Within r2SCAN meta-GGA, AlIn3Sb3As (#8) (-1.5% uniaxial strain along [100]) is found to have an energy relative to the unstrained structure of 1.597 meV/atom and a uniaxial stress σ (positive in tension) of -1.083 GPa.
Within EAM (force field), Cu3Ni2 (#12) is found to have a modulus of rigidity (Hill average) of 69.25 GPa, a Hill-averaged Young's modulus of 176.4 GPa, a Poisson's ratio (Voigt–Reuss–Hill average) of 0.274, a longitudinal sound velocity vl (polycrystalline) of 4.987 km s⁻¹, a polycrystalline transverse sound velocity of 2.784 km s⁻¹ and a ΘD (elastic) of 409.4 K.
In experiments on Zn2SiO4 (willemite, R-3) at ambient pressure, the band gap is 5.4 eV. Within HSE06 hybrid DFT, zinc orthosilicate-II (at 6 GPa) is found to have a calculated direct band gap of 4.982 eV.
SbTe2 (#12) (on the lattice of AsTe2) was studied in PET-OMat-S (machine-learned potential), where its frequency of the lowest Γ-point optical mode (negative values denote imaginary frequencies) equals 37.36 cm^-1.